Calculated properties

When Y₄AlGe₃ (Pmm2) is calculated with DFT-r2SCAN, the small-sphere absorption in water over the 400–700 nm range is 13 μm²/μm³ and the small-sphere absorption in water over the 700–1350 nm range is 8.1 μm²/μm³.
We ran r²SCAN+rVV10 on BaTaP (P4/nmm) and found that its cell volume per atom is 28 Å3/atom.
When SbBO₃ (P2₁/c) is calculated with r²SCAN+rVV10, the hole mass 13° off the bc-plane normal is 0.95 m_e, the hole band mass in a direction inclined at 13° to [001] is 2.5 m_e and the hole effective mass along the b axis is 4.1 m_e.
We ran r²SCAN+rVV10 on C₇H₆N₂S (P2₁/m) and found that its conduction-band effective mass is 8.10 m_e.
When Sr₃Pd₄Ge₄ (Immm) is calculated with DFT-r2SCAN, the bandwidth of hyperbolic dispersion is 0.00 eV and the mean imaginary part of the interband dielectric function from 800 to 2500 nm is 30.
We ran DFT-r2SCAN on Hf₃Si (Pm3̄m) and found that its density of states at the Fermi level is 0.60 per eV per atom.
When C₂₀H₂₂Ag₂F₁₂O₄S₄ (P1̄) is calculated with r²SCAN+rVV10, the elastic stiffness C24 is -1.0 GPa, the elastic stiffness C25 is 0.1 GPa, the elastic stiffness C26 is -0.7 GPa, the elastic stiffness C34 is -1.5 GPa, the elastic stiffness C35 is -3.4 GPa and the elastic stiffness C36 is 0.5 GPa.
When Zr₃FeZn₂ (Cmmm) is calculated with DFT-r2SCAN, the number of electrons in occupied 4d states per Zr atom is 3.4, the occupied Zr 4d band centre relative to E_F is -1.86 eV, the number of electrons in occupied 3d states per Fe atom is 6.9, the occupied Fe 3d band centre relative to E_F is -1.82 eV, the number of electrons in occupied 3d states per Zn atom is 9.9 and the occupied Zn 3d band centre relative to E_F is -7.26 eV.